Relaxed structures from a DFT study of MeOH adsorbed on amorphous Si3N4 with 4.3 F and 4.3 NH per nm²

They can include metastable forms and reference structures, such as a clean host or a free molecule. Learned potentials proposed many of the starting structures, and made any amorphous part.

A slab (CF5H22N41OSi31), relaxed in r2SCAN+rVV10 with the first 39 atoms held:
101
Lattice="10.7284 0 0 0.5929 10.8538 0 0 0 26" pbc="T T F"
H 2.188 4.547 5
H 5.754 2.33 5.18
H 10.494 4.261 5.169
H 3.997 7.335 5.398
H 6.981 8.052 5.417
H 3.483 2.948 5.589
H 6.258 10.457 5.727
H 5.228 4.859 5.786
Si 1.007 4.577 5.898
H 1.956 8.568 6.009
H 10.335 1.802 6.179
N 3.734 6.919 6.282
Si 5.192 1.868 6.478
N 3.711 2.662 6.536
N 8.811 6.255 6.483
H 2.967 10.382 6.474
N 5.474 0.144 6.553
H 8.732 0.884 6.606
H 11.187 8.916 6.608
N 0.959 6.191 6.706
Si 7.428 7.49 6.714
N 8.138 0.096 6.828
Si 4.791 5.75 6.882
Si 2.231 7.385 6.867
N 10.335 8.554 7.019
N 1.193 3.546 7.276
Si 10.277 6.88 7.401
N 3.258 10.443 7.433
Si 10.619 2.415 7.501
N 6.178 6.616 7.522
Si 6.697 0.455 7.707
N 6.376 2.136 7.84
Si 2.889 3.427 7.774
Si 9.291 9.658 7.783
Si 8.696 4.95 7.914
N 7.897 8.588 7.904
N 9.094 3.269 7.985
N 3.942 4.813 8.137
N 2.371 7.853 8.543
Si 2.256 0.803 8.609
N 0.536 1.136 8.573
Si 3.465 9.269 8.65
Si 7.491 3.037 8.816
N 9.787 5.968 8.791
N 7.27 4.747 8.887
N 3.08 2.272 8.998
N 4.975 8.653 9.017
Si 6.627 8.93 9.016
Si 6.41 6.204 9.215
N 9.682 10.47 9.319
N 7.119 10.533 9.351
Si 3.919 5.092 9.827
N 3.395 10.577 9.804
Si 10.56 0.214 9.932
Si 1.971 7.096 10.116
N 6.99 7.622 10.113
N 5.003 6.286 10.232
N 2.298 5.351 10.284
N 7.77 2.447 10.418
Si 10.026 5.761 10.454
Si 8.45 10.292 10.504
Si 3.639 2.457 10.628
N 4.642 3.795 10.644
Si 4.719 7.949 10.637
N 11.108 7.056 10.743
N 10.489 4.118 10.823
N 0.998 9.686 10.754
N 3.049 8.013 11.129
N 4.717 1.251 11.204
Si 9.411 2.757 11.215
N 10.448 1.367 11.255
Si 1.423 4.26 11.341
Si 4.286 10.721 11.279
N 8.97 8.836 11.358
Si 6.432 1.716 11.455
N 8.699 6.018 11.517
Si 7.929 7.508 11.512
Si 10.655 8.559 11.462
N 2.19 2.724 11.56
H 4.971 4.088 11.558
N 5.162 9.276 11.734
N 7.262 0.285 11.866
H 6.115 9.507 11.994
Si 2.171 9.271 12.11
Si 1.237 1.421 12.201
N 2.283 0.038 12.323
H 8.604 5.381 12.296
F 6.315 2.706 12.697
F 8.954 3.051 12.715
H 7.69 0.133 12.768
F 1.382 4.947 12.783
F 7.05 7.579 12.844
N 0.771 8.703 12.962
H 4.22 8.742 13.216
H 0.845 7.957 13.639
O 3.323 8.648 13.633
F 0.761 1.819 13.661
H 3.713 10.363 14.764
C 3.292 9.365 14.884
H 2.249 9.452 15.176
H 3.845 8.79 15.626

A slab (CF5H22N41OSi31), relaxed in r2SCAN+rVV10 with the first 39 atoms held:
101
Lattice="10.7284 0 0 0.5929 10.8538 0 0 0 26" pbc="T T F"
H 2.188 4.547 5
H 5.754 2.33 5.18
H 10.494 4.261 5.169
H 3.997 7.335 5.398
H 6.981 8.052 5.417
H 3.483 2.948 5.589
H 6.258 10.457 5.727
H 5.228 4.859 5.786
Si 1.007 4.577 5.898
H 1.956 8.568 6.009
H 10.335 1.802 6.179
N 3.734 6.919 6.282
Si 5.192 1.868 6.478
N 3.711 2.662 6.536
N 8.811 6.255 6.483
H 2.967 10.382 6.474
N 5.474 0.144 6.553
H 8.732 0.884 6.606
H 11.187 8.916 6.608
N 0.959 6.191 6.706
Si 7.428 7.49 6.714
N 8.138 0.096 6.828
Si 4.791 5.75 6.882
Si 2.231 7.385 6.867
N 10.335 8.554 7.019
N 1.193 3.546 7.276
Si 10.277 6.88 7.401
N 3.258 10.443 7.433
Si 10.619 2.415 7.501
N 6.178 6.616 7.522
Si 6.697 0.455 7.707
N 6.376 2.136 7.84
Si 2.889 3.427 7.774
Si 9.291 9.658 7.783
Si 8.696 4.95 7.914
N 7.897 8.588 7.904
N 9.094 3.269 7.985
N 3.942 4.813 8.137
N 2.371 7.853 8.543
Si 2.269 0.799 8.619
N 0.544 1.14 8.561
Si 3.484 9.262 8.636
Si 7.494 3.034 8.82
N 9.794 5.96 8.793
N 7.268 4.741 8.88
N 3.087 2.269 9.003
N 4.978 8.634 9.024
Si 6.636 8.919 9.036
Si 6.419 6.2 9.211
N 7.102 10.533 9.345
N 9.642 10.512 9.31
Si 3.928 5.091 9.827
N 3.428 10.563 9.81
Si 10.521 0.256 9.887
Si 1.965 7.064 10.106
N 7.046 7.582 10.075
N 5.007 6.289 10.24
N 2.301 5.334 10.28
N 7.788 2.465 10.426
Si 10.019 5.748 10.459
Si 8.422 10.318 10.517
Si 3.664 2.454 10.632
N 4.65 3.8 10.641
Si 4.696 7.942 10.639
N 0.961 9.68 10.614
N 11.109 7.044 10.747
N 10.498 4.107 10.831
N 3.027 7.994 11.147
N 4.751 1.267 11.221
Si 9.421 2.744 11.229
N 10.476 1.355 11.255
Si 1.432 4.242 11.344
N 8.968 8.843 11.346
Si 4.379 10.708 11.269
Si 10.639 8.559 11.413
Si 6.475 1.725 11.495
H 5.005 4.085 11.548
N 8.708 6.02 11.532
Si 7.923 7.51 11.506
N 2.21 2.707 11.566
N 5.262 9.273 11.614
Si 2.133 9.364 11.848
N 7.341 0.335 11.886
Si 1.272 1.398 12.202
H 8.631 5.403 12.33
N 2.923 10.843 12.311
H 5.66 9.168 12.537
F 6.328 2.751 12.704
F 8.987 3.028 12.737
H 7.712 0.041 12.8
F 1.404 4.934 12.783
F 7.036 7.564 12.832
N 0.848 8.794 12.88
H 0.974 8.054 13.56
F 0.797 1.769 13.666
H 10.169 9.993 13.878
O 9.303 10.292 14.205
H 9.339 1.337 14.821
C 8.903 0.42 15.223
H 7.921 0.644 15.637
H 9.54 0.037 16.024

A slab (CF5H22N41OSi31), relaxed in r2SCAN+rVV10 with the first 39 atoms held:
101
Lattice="10.7284 0 0 0.5929 10.8538 0 0 0 26" pbc="T T F"
H 2.188 4.547 5
H 5.754 2.33 5.18
H 10.494 4.261 5.169
H 3.997 7.335 5.398
H 6.981 8.052 5.417
H 3.483 2.948 5.589
H 6.258 10.457 5.727
H 5.228 4.859 5.786
Si 1.007 4.577 5.898
H 1.956 8.568 6.009
H 10.335 1.802 6.179
N 3.734 6.919 6.282
Si 5.192 1.868 6.478
N 3.711 2.662 6.536
N 8.811 6.255 6.483
H 2.967 10.382 6.474
N 5.474 0.144 6.553
H 8.732 0.884 6.606
H 11.187 8.916 6.608
N 0.959 6.191 6.706
Si 7.428 7.49 6.714
N 8.138 0.096 6.828
Si 4.791 5.75 6.882
Si 2.231 7.385 6.867
N 10.335 8.554 7.019
N 1.193 3.546 7.276
Si 10.277 6.88 7.401
N 3.258 10.443 7.433
Si 10.619 2.415 7.501
N 6.178 6.616 7.522
Si 6.697 0.455 7.707
N 6.376 2.136 7.84
Si 2.889 3.427 7.774
Si 9.291 9.658 7.783
Si 8.696 4.95 7.914
N 7.897 8.588 7.904
N 9.094 3.269 7.985
N 3.942 4.813 8.137
N 2.371 7.853 8.543
Si 2.269 0.799 8.618
N 0.544 1.14 8.561
Si 3.484 9.262 8.636
Si 7.494 3.034 8.819
N 9.794 5.96 8.793
N 7.268 4.741 8.88
N 3.087 2.269 9.003
N 4.978 8.634 9.024
Si 6.637 8.919 9.036
Si 6.419 6.2 9.211
N 7.102 10.533 9.345
N 9.642 10.511 9.31
Si 3.928 5.091 9.827
N 3.428 10.563 9.81
Si 10.521 0.256 9.887
Si 1.965 7.064 10.106
N 7.046 7.582 10.075
N 5.007 6.289 10.239
N 2.301 5.334 10.28
N 7.789 2.465 10.426
Si 10.02 5.748 10.459
Si 8.422 10.318 10.518
Si 3.664 2.454 10.632
N 4.651 3.8 10.641
Si 4.696 7.942 10.639
N 0.961 9.68 10.614
N 11.109 7.044 10.747
N 10.499 4.107 10.831
N 3.027 7.995 11.147
N 4.751 1.267 11.22
Si 9.422 2.745 11.228
N 10.476 1.355 11.255
Si 1.432 4.242 11.344
N 8.968 8.843 11.347
Si 4.379 10.708 11.269
Si 10.64 8.559 11.414
Si 6.476 1.725 11.495
H 5.004 4.085 11.548
N 8.708 6.019 11.532
Si 7.924 7.509 11.507
N 2.21 2.707 11.566
N 5.262 9.273 11.614
Si 2.134 9.364 11.848
N 7.341 0.335 11.886
Si 1.273 1.398 12.201
H 8.631 5.403 12.33
N 2.924 10.843 12.311
H 5.659 9.168 12.538
F 6.328 2.751 12.704
F 8.987 3.029 12.736
H 7.716 0.047 12.8
F 1.404 4.933 12.783
F 7.035 7.563 12.831
N 0.848 8.794 12.88
H 0.975 8.055 13.56
F 0.798 1.77 13.666
H 10.177 10.001 13.875
O 9.315 10.306 14.205
H 9.329 1.364 14.805
C 8.926 0.437 15.218
H 7.954 0.639 15.666
H 9.599 0.067 15.997
